Formula  Space group  Method  Result
K2Pt(NO2)4Br2  P21/c  r2SCAN meta-GGA  RMS atomic displacement (K, a axis, 298 K) 0.144 Å; √⟨u_b²⟩ of K at 298 K 0.166 Å; rms thermal displacement of K atoms parallel to c at 298 K 0.155 Å; RMS atomic displacement (Pt, a axis, 298 K) 0.108 Å; √⟨u_b²⟩ of Pt at 298 K 0.112 Å; rms thermal displacement of Pt atoms parallel to c at 298 K 0.109 Å
VO(PO4)  P4/n  r2SCAN+rVV10  rms thermal displacement of V atoms parallel to c at 298 K 0.085 Å; √⟨u_⊥c²⟩ of V at 298 K 0.066 Å; rms thermal displacement of P atoms parallel to c at 298 K 0.093 Å; √⟨u_⊥c²⟩ of P at 298 K 0.061 Å; rms thermal displacement of O atoms parallel to c at 298 K 0.108 Å; √⟨u_⊥c²⟩ of O at 298 K 0.088 Å
CdO2S2Sr2Zn  P3m1  r2SCAN meta-GGA  rms thermal displacement of Sr atoms parallel to c at 298 K 0.113 Å; √⟨u_⊥c²⟩ of Sr at 298 K 0.088 Å; rms thermal displacement of Cd atoms parallel to c at 298 K 0.100 Å; √⟨u_⊥c²⟩ of Cd at 298 K 0.116 Å; rms thermal displacement of Zn atoms parallel to c at 298 K 0.092 Å; √⟨u_⊥c²⟩ of Zn at 298 K 0.111 Å
SrBi2O4 (strontium bismuth oxide)  C2/m  r2SCAN+rVV10  RMS atomic displacement (O, a axis, 298 K) 0.144 Å; √⟨u_b²⟩ of O at 298 K 0.098 Å; rms thermal displacement of O atoms parallel to c at 298 K 0.121 Å
MnFeP4O12  C2/c  r2SCAN+U  RMS atomic displacement (P, a axis, 298 K) 0.085 Å; √⟨u_b²⟩ of P at 298 K 0.080 Å; rms thermal displacement of P atoms parallel to c at 298 K 0.095 Å; RMS atomic displacement (O, a axis, 298 K) 0.116 Å; √⟨u_b²⟩ of O at 298 K 0.124 Å; rms thermal displacement of O atoms parallel to c at 298 K 0.118 Å
La7GdO12 (lanthanum gadolinium oxide)  I212121  r2SCAN meta-GGA  RMS atomic displacement (O, a axis, 298 K) 0.088 Å; √⟨u_b²⟩ of O at 298 K 0.089 Å; rms thermal displacement of O atoms parallel to c at 298 K 0.089 Å
TlNi2S2 (thallium nickel sulfide)  I4/mmm  r2SCAN meta-GGA  rms thermal displacement of Tl atoms parallel to c at 298 K 0.192 Å; √⟨u_⊥c²⟩ of Tl at 298 K 0.184 Å; rms thermal displacement of Ni atoms parallel to c at 298 K 0.161 Å; √⟨u_⊥c²⟩ of Ni at 298 K 0.094 Å; rms thermal displacement of S atoms parallel to c at 298 K 0.123 Å; √⟨u_⊥c²⟩ of S at 298 K 0.113 Å
ScPdGe (scandium palladium germanide)  P-62m  r2SCAN meta-GGA  rms thermal displacement of Sc atoms parallel to c at 298 K 0.082 Å; √⟨u_⊥c²⟩ of Sc at 298 K 0.084 Å; rms thermal displacement of Pd atoms parallel to c at 298 K 0.109 Å; √⟨u_⊥c²⟩ of Pd at 298 K 0.079 Å; rms thermal displacement of Ge atoms parallel to c at 298 K 0.073 Å; √⟨u_⊥c²⟩ of Ge at 298 K 0.084 Å
Ba2MgZrSe5  Cmc21  r2SCAN+rVV10  RMS atomic displacement (Ba, a axis, 298 K) 0.095 Å; √⟨u_b²⟩ of Ba at 298 K 0.113 Å; rms thermal displacement of Ba atoms parallel to c at 298 K 0.124 Å; RMS atomic displacement (Mg, a axis, 298 K) 0.108 Å; √⟨u_b²⟩ of Mg at 298 K 0.138 Å; rms thermal displacement of Mg atoms parallel to c at 298 K 0.121 Å
potassium yttrium pentafluoride (K2YF5)  Pnma  r2SCAN meta-GGA  RMS atomic displacement (K, a axis, 298 K) 0.120 Å; √⟨u_b²⟩ of K at 298 K 0.122 Å; rms thermal displacement of K atoms parallel to c at 298 K 0.130 Å; RMS atomic displacement (Y, a axis, 298 K) 0.098 Å; √⟨u_b²⟩ of Y at 298 K 0.077 Å; rms thermal displacement of Y atoms parallel to c at 298 K 0.093 Å
Sr3YCoO6 (strontium yttrium cobalt oxide)  R-3c  r2SCAN+U  rms thermal displacement of O atoms parallel to c at 298 K 0.071 Å; √⟨u_⊥c²⟩ of O at 298 K 0.079 Å
potassium nonahydridorhenate(VII) (K2ReH9)  P-62m  r2SCAN meta-GGA  rms thermal displacement of K atoms parallel to c at 298 K 0.162 Å; √⟨u_⊥c²⟩ of K at 298 K 0.166 Å; rms thermal displacement of Re atoms parallel to c at 298 K 0.124 Å; √⟨u_⊥c²⟩ of Re at 298 K 0.128 Å; rms thermal displacement of H atoms parallel to c at 298 K 0.196 Å; √⟨u_⊥c²⟩ of H at 298 K 0.213 Å
K2NaAlP2 (potassium sodium aluminum phosphide)  Ibam  r2SCAN+rVV10  RMS atomic displacement (Al, a axis, 298 K) 0.097 Å; √⟨u_b²⟩ of Al at 298 K 0.101 Å; rms thermal displacement of Al atoms parallel to c at 298 K 0.091 Å; RMS atomic displacement (P, a axis, 298 K) 0.104 Å; √⟨u_b²⟩ of P at 298 K 0.110 Å; rms thermal displacement of P atoms parallel to c at 298 K 0.095 Å
Tl2BeBr4 (thallium beryllium bromide)  P21/m  r2SCAN+rVV10  RMS atomic displacement (Br, a axis, 298 K) 0.173 Å; √⟨u_b²⟩ of Br at 298 K 0.184 Å; rms thermal displacement of Br atoms parallel to c at 298 K 0.161 Å
MgNi4O8  R-3m  r2SCAN+U  rms thermal displacement of Mg atoms parallel to c at 298 K 0.066 Å; √⟨u_⊥c²⟩ of Mg at 298 K 0.080 Å; rms thermal displacement of Ni atoms parallel to c at 298 K 0.071 Å; √⟨u_⊥c²⟩ of Ni at 298 K 0.051 Å; rms thermal displacement of O atoms parallel to c at 298 K 0.075 Å; √⟨u_⊥c²⟩ of O at 298 K 0.065 Å
ScIn(PO4)2  I-4m2  r2SCAN meta-GGA  rms thermal displacement of O atoms parallel to c at 298 K 0.071 Å; √⟨u_⊥c²⟩ of O at 298 K 0.085 Å
double perovskite O6ScSr2Ta  P21/c  r2SCAN meta-GGA  RMS atomic displacement (Ta, a axis, 298 K) 0.053 Å; √⟨u_b²⟩ of Ta at 298 K 0.053 Å; rms thermal displacement of Ta atoms parallel to c at 298 K 0.054 Å; RMS atomic displacement (O, a axis, 298 K) 0.086 Å; √⟨u_b²⟩ of O at 298 K 0.092 Å; rms thermal displacement of O atoms parallel to c at 298 K 0.088 Å
CuAu2F8 (copper gold fluoride)  P21/c  r2SCAN meta-GGA  RMS atomic displacement (Cu, a axis, 298 K) 0.096 Å; √⟨u_b²⟩ of Cu at 298 K 0.100 Å; rms thermal displacement of Cu atoms parallel to c at 298 K 0.124 Å; RMS atomic displacement (Au, a axis, 298 K) 0.105 Å; √⟨u_b²⟩ of Au at 298 K 0.100 Å; rms thermal displacement of Au atoms parallel to c at 298 K 0.117 Å
platinum pyrophosphate (PtP2O7)  P21/c  r2SCAN meta-GGA  RMS atomic displacement (Pt, a axis, 298 K) 0.060 Å; √⟨u_b²⟩ of Pt at 298 K 0.056 Å; rms thermal displacement of Pt atoms parallel to c at 298 K 0.053 Å; RMS atomic displacement (P, a axis, 298 K) 0.064 Å; √⟨u_b²⟩ of P at 298 K 0.066 Å; rms thermal displacement of P atoms parallel to c at 298 K 0.065 Å
CdCl2-type manganese chloride  -  r2SCAN+U+rVV10  rms thermal displacement of Mn atoms parallel to c at 298 K 0.165 Å; √⟨u_⊥c²⟩ of Mn at 298 K 0.110 Å; rms thermal displacement of Cl atoms parallel to c at 298 K 0.134 Å; √⟨u_⊥c²⟩ of Cl at 298 K 0.121 Å
Ca5Al2Sb6 (calcium aluminum antimonide)  Pbam  r2SCAN+rVV10  RMS atomic displacement (Ca, a axis, 298 K) 0.106 Å; √⟨u_b²⟩ of Ca at 298 K 0.111 Å; rms thermal displacement of Ca atoms parallel to c at 298 K 0.114 Å; RMS atomic displacement (Al, a axis, 298 K) 0.110 Å; √⟨u_b²⟩ of Al at 298 K 0.106 Å; rms thermal displacement of Al atoms parallel to c at 298 K 0.102 Å
AsBrS  P21/c  r2SCAN+rVV10  RMS atomic displacement (As, a axis, 298 K) 0.143 Å; √⟨u_b²⟩ of As at 298 K 0.145 Å; rms thermal displacement of As atoms parallel to c at 298 K 0.125 Å; RMS atomic displacement (S, a axis, 298 K) 0.138 Å; √⟨u_b²⟩ of S at 298 K 0.161 Å; rms thermal displacement of S atoms parallel to c at 298 K 0.140 Å
lithium tetrafluoroaurate (LiAuF4)  C2/c  r2SCAN meta-GGA  RMS atomic displacement (Li, a axis, 298 K) 0.134 Å; √⟨u_b²⟩ of Li at 298 K 0.162 Å; rms thermal displacement of Li atoms parallel to c at 298 K 0.130 Å; RMS atomic displacement (Au, a axis, 298 K) 0.108 Å; √⟨u_b²⟩ of Au at 298 K 0.110 Å; rms thermal displacement of Au atoms parallel to c at 298 K 0.102 Å
Ba6PtRu2O12Cl2  P-3m1  r2SCAN meta-GGA  rms thermal displacement of Ba atoms parallel to c at 298 K 0.108 Å; √⟨u_⊥c²⟩ of Ba at 298 K 0.097 Å; rms thermal displacement of Pt atoms parallel to c at 298 K 0.083 Å; √⟨u_⊥c²⟩ of Pt at 298 K 0.067 Å; rms thermal displacement of Ru atoms parallel to c at 298 K 0.091 Å; √⟨u_⊥c²⟩ of Ru at 298 K 0.074 Å